zinc-blende GaAs (F-43m) (+1.2% uniaxial strain along [111]) was studied in LDA, where its lowest zone-centre optic mode frequency (negative when imaginary) equals 267.5 1/cm.

YIn2Ga2N5 (Imm2) was studied in PET-MAD-S 1.6+D3(BJ) (machine-learned potential), where its lowest zone-centre optic mode frequency (negative when imaginary) equals 76.89 1/cm, its average lattice thermal conductivity at 300 K equals 40.65 W/(m K) and its lattice thermal conductivity (κ$_{xx}$ + κ$_{yy}$ + κ$_{zz}$)/3 at 300 K with one isotope per element equals 41.84 W/(m K).

orthorhombic Cu2 S3 Si1 (Cmc2$_1$, No. 36) (-2% uniaxial strain along [100]) was studied in PBEsol, where its lowest zone-centre optic mode frequency (negative when imaginary) equals 68.58 1/cm, its ⟨ε$_∞$⟩ equals 9.178 and its zero-frequency electronic refractive index (directional average) equals 3.030.

Within r2SCAN, rhombohedral Al3 As3 In2 P2 (R3m, No. 160) is found to have a lowest zone-centre optic mode frequency (negative when imaginary) of 42.51 1/cm, an average lattice thermal conductivity at 300 K of 22.11 W/(m K), a κ$_L$ perpendicular to c at 300 K of 27.42 W/(m K) and a lattice thermal conductivity (κ$_{xx}$ + κ$_{yy}$ + κ$_{zz}$)/3 at 300 K with one isotope per element of 22.15 W/(m K).

Within r2SCAN+rVV10, monoclinic Mo1 Se6 Sn1 W1 (Cm, No. 8) is found to have a lowest zone-centre optic mode frequency (negative when imaginary) of 32.77 1/cm.

Within PBEsol, GaAl2AsBi2 (P3m1) is found to have a lowest zone-centre optic mode frequency (negative when imaginary) of 22.24 1/cm, an average lattice thermal conductivity at 300 K of 5.270 W/(m K), a κ$_L$ perpendicular to c at 300 K of 6.247 W/(m K) and a lattice thermal conductivity (κ$_{xx}$ + κ$_{yy}$ + κ$_{zz}$)/3 at 300 K with one isotope per element of 5.282 W/(m K).

tetragonal Al1 Mg2 Na1 S4 (I$\bar{4}$2m, No. 121) (-2.4% biaxial strain in the (100) plane) was studied in PBEsol, where its lowest zone-centre optic mode frequency (negative when imaginary) equals 103.5 1/cm, its ⟨ε$_∞$⟩ equals 4.181 and its zero-frequency electronic refractive index (directional average) equals 2.045.

ScAu5 (F-43m) (on the lattice of YAu5) was studied in SevenNet-0 (machine-learned potential), where its lowest zone-centre optic mode frequency (negative when imaginary) equals -58.06 1/cm.